DFT results

Task: estimate the r2SCAN+rVV10 result for Rb<sub>2</sub>HgPtBr<sub>6</sub> (Fm-3m).
Answer: −ε<sub>1</sub>/ε<sub>2</sub> at 633 nm 0.97, total solar absorptance of an opaque surface 56 %, daylight transmittance of a 10 nm film 75 % and average imaginary part of the interband relative permittivity (800–2500 nm) 20

Task: estimate the r2SCAN+rVV10 shifted to the HSE06 gap result for CsYCd<sub>2</sub>Br<sub>8</sub> (C2/m).
Answer: threshold energy for direct absorption of 1 per micrometer 4.24 eV, calculated energy difference ΔE (absorption onset minus band gap) 0.28 eV, threshold energy for direct absorption of 10 per micrometer 4.91 eV, direct absorption coefficient at 589 nm 0.00 per μm and maximum theoretical PV efficiency for a 0.5-micrometer-thick absorber (direct absorption only) 0.0 %

Q: What does r2SCAN+U+rVV10 give for RbCaFe<sub>2</sub>Cl<sub>8</sub> (C2/m)?
A: The formation energy is -1.7 eV per atom.

Q: What does r2SCAN+rVV10 give for CsAuBr2 (R-3m)?
A: The Br quadrupolar coupling magnitude is 270 MHz and the position of the highest-frequency peak in the bromine NQR spectrum is 135 MHz.

Task: estimate the DFT (r2SCAN) result for La3AgAl (C2/m).
Answer: volume 29 A^3/atom

Q: What does DFT (r2SCAN) give for Zr<sub>2</sub>Rh<sub>4</sub>Ir<sub>2</sub>B (I4/mmm) (remark: metallic, and in good metals electrons carry most of the heat)?
A: The K/μ is 2.06, the longitudinal elastic wave velocity (v<sub>l</sub>) is 5.76 km/s, the shear sound velocity is 3.13 km/s, the mean acoustic wave velocity is 3.49 km/s, the Debye temperature (Θ<sub>D</sub>) is 427 K and the minimum lattice thermal conductivity κ<sub>min</sub> is 1.1 W/mK.

Q: What does r2SCAN+rVV10 give for C<sub>6</sub>H<sub>3</sub>O<sub>2</sub>NCl<sub>2</sub> (P-1)?
A: The average volume of carbon atoms by Bader partitioning is 9.7 Å³, the average volume of hydrogen atoms by Bader partitioning is 5.8 Å³, the average volume of oxygen atoms by Bader partitioning is 15.8 Å³, the average volume of nitrogen atoms by Bader partitioning is 6.8 Å³ and the average volume of chlorine atoms by Bader partitioning is 28.9 Å³.

Q: What does r2SCAN+U give for SrCoNbO5 (C2/c)?
A: The maximum local spin magnetic moment μ<sub>spin</sub> within a sphere is 2.84 Bohr magnetons.

Task: estimate the DFT (r2SCAN) result for Ti<sub>2</sub>Pd<sub>3</sub>Pt<sub>3</sub> (P6<sub>3</sub>/mmc).
Answer: shortest Pd–Pt bond length 2.76 Å, Pt–Pt nearest-neighbor distance 2.76 Å and shortest Ti–Pd bond length 2.76 Å

Task: estimate the DFT (r2SCAN) result for Ti<sub>3</sub>NbAl<sub>2</sub>C<sub>2</sub> (P3m1).
Answer: 3d-projected local density of states at the Fermi level per eV per titanium atom 0.54, 4d-projected local density of states at the Fermi level per eV per niobium atom 0.54, 3p-projected local density of states at the Fermi level per eV per aluminum atom 0.12 and 2p-projected local density of states at the Fermi level per eV per carbon atom 0.027

Q: What does r2SCAN+rVV10 give for K<sub>2</sub>Sc<sub>2</sub>NpSe<sub>6</sub> (C2/m)?
A: The shortest Sc–Se bond length is 2.73 Å, the shortest Np–Se bond length is 2.81 Å and the shortest K–Se bond length is 3.24 Å.

Task: estimate the DFT (r2SCAN) result for Cu<sub>2</sub>B<sub>2</sub>Se<sub>3</sub>S (C2).
Answer: elastic stiffness C44 72.2 GPa, elastic stiffness C55 47.5 GPa, elastic stiffness C66 78.8 GPa, elastic stiffness C15 -18.8 GPa, elastic stiffness C25 3.8 GPa and elastic stiffness C35 12.8 GPa

Q: What does DFT (r2SCAN) give for Y<sub>2</sub>Pd<sub>4</sub>AlSn<sub>3</sub> (P-4m2)?
A: The DOS at E<sub>F</sub> with SOC is 0.47 per eV per atom.

Task: estimate the r2SCAN+rVV10 result for ordered Ga<sub>0.875</sub>Al<sub>0.125</sub>Sb (F-43m).
Answer: occupation n_5p per Sb atom 3.4 and band center ε_5p − E<sub>VBM</sub> of occupied Sb states -2.99 eV

Q: What does DFT (r2SCAN) give for Sc<sub>2</sub>RhCu (Pmma)?
A: The elastic stiffness C11 is 179 GPa, the elastic stiffness C12 is 87.6 GPa, the elastic stiffness C13 is 82.5 GPa, the elastic stiffness C22 is 177 GPa, the elastic stiffness C23 is 88.1 GPa and the elastic stiffness C33 is 187 GPa.

Task: estimate the DFT (r2SCAN) result for ScZr<sub>2</sub>Rh<sub>3</sub> (P4/mmm).
Answer: (ρλ)_max (worst transport axis) 8.76 ×10⁻¹⁶ Ω m²

Task: estimate the DFT (r2SCAN) result for BaMg<sub>2</sub>AgGa (I4mm).
Answer: Re ε<sub>r</sub> at 633 nm wavelength -7.2 and imaginary part of the dielectric function at 633 nm 18

Task: estimate the r2SCAN+rVV10 result for Cs<sub>2</sub>KAg<sub>2</sub>Br<sub>7</sub> (I4/mmm).
Answer: formation energy -1.2 eV per atom

Task: estimate the DFT (r2SCAN) result for BaCu<sub>2</sub>(PO<sub>4</sub>)<sub>2</sub> (P-1).
Answer: conduction-band density-of-states effective mass 19 m₀, 300 K effective density of conduction-band states N<sub>C</sub> 2.1e+21 cm^-3, spacing of the two lowest conduction bands in the spin channel of the CBM 0.00 eV, energy of the opposite-spin conduction band minimum above the CBM 0.00 eV, hole mass 28 m₀ and DOS effective mass m*<sub>DOS</sub> (holes) 8.5 m₀

Task: estimate the r2SCAN+rVV10 shifted to the HSE06 gap result for difluorophenol (P2<sub>1</sub>2<sub>1</sub>2<sub>1</sub>).
Answer: threshold energy for direct absorption of 1 per micrometer 5.43 eV, calculated energy difference ΔE (absorption onset minus band gap) 0.08 eV, threshold energy for direct absorption of 10 per micrometer 5.45 eV, direct absorption coefficient at 589 nm 0.00 per μm and maximum theoretical PV efficiency for a 0.5-micrometer-thick absorber (direct absorption only) 0.0 %

Q: What does DFT (r2SCAN) give for Zr4AgIn5 (P4/mmm)?
A: The 4d-projected local density of states at the Fermi level per eV per zirconium atom is 0.91, the 4d-projected local density of states at the Fermi level per eV per silver atom is 0.045, the 5s-projected local density of states at the Fermi level per eV per indium atom is 0.040 and the 5p-projected local density of states at the Fermi level per eV per indium atom is 0.21.

Q: What does DFT (r2SCAN) give for CaMg<sub>2</sub>Ru (Cmcm)?
A: The mean Bader charge on calcium atoms is 1.27 e, the mean Bader charge on magnesium atoms is 1.18 e and the mean Bader charge on ruthenium atoms is -3.62 e.

Task: estimate the DFT (r2SCAN) result for BaCuGa3 (Cmcm).
Answer: volume 21 A^3/atom

Q: What does DFT (r2SCAN) give for RbAuH<sub>2</sub> (I4/mcm)?
A: The formation energy is -0.3 eV per atom.

Task: estimate the DFT (r2SCAN) result for Sc<sub>2</sub>Mo<sub>4</sub>Ga<sub>3</sub>C<sub>3</sub> (C2/c).
Answer: (ρλ)_max (worst transport axis) 29.1 ×10⁻¹⁶ Ω m²

Q: What does hybrid DFT (HSE06) give for U(PO4)F2 (Pmmn)?
A: The calculated band gap is 4.1 eV.

Task: estimate the r2SCAN+rVV10 result for AsSeI (P21/c).
Answer: mean Bader charge on arsenic atoms 0.59 e, mean Bader charge on selenium atoms -0.33 e and mean Bader charge on iodine atoms -0.27 e

Q: What does hybrid DFT (HSE06) give for CuNiFeTe<sub>3</sub> (P2<sub>1</sub>/m)?
A: The calculated band gap is 0.0 eV.

Task: estimate the r2SCAN+U+rVV10 result for KMgVCl6 (C2/c).
Answer: CBM effective mass 12.00 m₀

Task: estimate the DFT (r2SCAN) result for YCuAl11 (C2/m).
Answer: principal component of the electric field gradient at the yttrium site 1.47 ×10²¹ V/m², (V<sub>xx</sub> − V<sub>yy</sub>)/V<sub>zz</sub> at the Y site 0.74, principal component of the electric field gradient at the copper site -0.47 ×10²¹ V/m², (V<sub>xx</sub> − V<sub>yy</sub>)/V<sub>zz</sub> at the Cu site 0.11, Cu quadrupolar coupling magnitude 2.51 MHz and position of the highest-frequency peak in the copper NQR spectrum 1.26 MHz

Task: estimate the DFT (r2SCAN) result for LaAg<sub>9</sub>Zn<sub>3</sub> (C2/m).
Answer: shortest Ag–Zn bond length 2.63 Å, Zn–Zn nearest-neighbor distance 2.63 Å and shortest La–Ag bond length 3.33 Å

Task: estimate the r2SCAN+rVV10 result for Cs2SbAs (Imm2).
Answer: a-axis electron effective mass 0.13 m₀, m<sub>e</sub>*[010] 0.58 m₀ and electron effective mass along [001] 0.66 m₀